When Mn at the (10-11)[1-210] symmetric tilt grain boundary in hcp Ru (substituting for Ru, 2.53 solute atoms per nm²) is calculated with r2SCAN + Landauer transport (remark: this method missed its lab check on pure metals' clean boundaries; the functionals differ widely on the added resistance; what a magnetic solute adds depends strongly on the functional; the functionals differ on the solute's moment; may not be converged), the spin-resolved specific resistance (spin up) is 0.775 fΩ m² and the RA_↓ is 0.988 fΩ m².

When the Mo/MoO₂/Mo trilayer of bcc Mo(110) and approximately 7 Å of MoO₂ quenched from the melt (ground state among 3 small samples only, first-named layer at the bottom, close-packed rows parallel across the stack) is calculated with LDA + Landauer transport (remark: the same calculation in r2SCAN missed its lab check on sharp joins of pure metals; a learned potential made the glass; the film has reacted with the leads; its magnetic state is unsure), the spin-resolved specific resistance (spin up) is 11.2 fΩ m² and the RA_↓ is 10.7 fΩ m².

We ran PBEsol + Landauer transport on the hcp Ru(0001) / about 10 Å of melt-quenched Ti₂ON / hcp Ru(0001) junction (ground state among 3 small samples only, first-named layer at the bottom, close-packed rows parallel across the stack) (remark: the same calculation in r2SCAN missed its lab check on sharp joins of pure metals; a learned potential made the glass; the film is partly ordered; its magnetic state is unsure) and found that its spin-resolved specific resistance (spin up) is 11.2 fΩ m² and its RA_↓ is 11.2 fΩ m².

We ran PBEsol + Landauer transport on the Σ19 (331)[1-10] symmetric tilt grain boundary in rock-salt TiN (remark: the same calculation in r2SCAN missed its lab check on pure metals' clean boundaries; its magnetic state is unsure) and found that its spin-resolved specific resistance (spin up) is 1.82 fΩ m² and its RA_↓ is 1.82 fΩ m².

We ran PBEsol + Landauer transport on Mo at the Σ11 (113)[11̄0] symmetric tilt grain boundary in fcc Cu (taking the place of copper atoms, 3.14 solute atoms per square nanometre) (remark: the same calculation in r2SCAN missed its lab check on pure metals' clean boundaries; what a magnetic solute adds depends strongly on the functional; the functionals differ on the solute's moment; may not be converged; its magnetic state is unsure) and found that its spin-resolved specific resistance (spin up) is 1.92 fΩ m² and its RA_↓ is 1.92 fΩ m².

When the Σ9 (114)[1-10] symmetric tilt grain boundary in rock-salt ZrN is calculated with r2SCAN + Landauer transport (remark: this method missed its lab check on pure metals' clean boundaries; may not be converged), the spin-resolved specific resistance (spin up) is 5.98 fΩ m² and the RA_↓ is 6.57 fΩ m².

When Mn solute at the Rh Σ5(210)[001] STGB (fcc) (taking the place of rhodium atoms, 6.19 solute atoms per square nanometre) is calculated with PBEsol + Landauer transport (remark: the same calculation in r2SCAN missed its lab check on pure metals' clean boundaries; what a magnetic solute adds depends strongly on the functional; may not be converged), the spin-resolved specific resistance (spin up) is 0.962 fΩ m² and the RA_↓ is 1.17 fΩ m².

When the bcc Mo(110) / 9 atomic planes of O-terminated monoclinic MoO2(010) / bcc W(110) junction (bottom/middle/top, surface cell ratio 12:3:12, ε_max = 3.8%, in-plane rotation of close-packed rows between adjacent crystals 12° (lower interface), 12° (upper interface)) is calculated with r2SCAN + Landauer transport (remark: this method missed its lab check on sharp joins of pure metals; an idealized interface; a layer is distorted or partly rebuilt; a lower structure may exist), the spin-resolved specific resistance (spin up) is 10.1 fΩ m² and the RA_↓ is 9.25 fΩ m².

When the interface between two B20 CoSi(001) slabs with 7.8 interfacial N atoms per nm² (bottom-to-top order, close-packed directions parallel) is calculated with PBEsol + Landauer transport (remark: the same calculation in r2SCAN missed its lab check on sharp joins of pure metals; an idealized interface; sensitive to the cell, as the crystal has few channels; may not be converged; its magnetic state is unsure; a lower structure may exist), the spin-resolved specific resistance (spin up) is 86.9 fΩ m² and the RA_↓ is 70.3 fΩ m².

When Mn occupying Al sites at a symmetric tilt boundary in CsCl-type NiAl (Σ = 5, boundary plane (310), tilt axis [001]) (1.29 solute atoms/nm²) is calculated with r2SCAN + Landauer transport (remark: this method missed its lab check on pure metals' clean boundaries; what a magnetic solute adds depends strongly on the functional; may not be converged), the spin-resolved specific resistance (spin up) is 1.13 fΩ m² and the RA_↓ is 1.25 fΩ m².

We ran LDA + Landauer transport on Mn on the Si site at the (110) twin boundary in MnP-type NiSi (1.47 solute atoms/nm²) (remark: the same calculation in r2SCAN missed its lab check on pure metals' clean boundaries; what a magnetic solute adds depends strongly on the functional; may not be converged) and found that its spin-resolved specific resistance (spin up) is 2.55 fΩ m² and its RA_↓ is 2.69 fΩ m².

We ran r2SCAN + Landauer transport on the hcp Ru(0001) / 14.7 O atoms per nm² / CsCl-type NiAl(110) junction (listed bottom to top, 13:7 surface-cell match, strain ≤ 1.1%, close-packed rows parallel) (remark: this method missed its lab check on sharp joins of pure metals; an idealized interface; a lower structure may exist) and found that its spin-resolved specific resistance (spin up) is 5.57 fΩ m² and its RA_↓ is 5.54 fΩ m².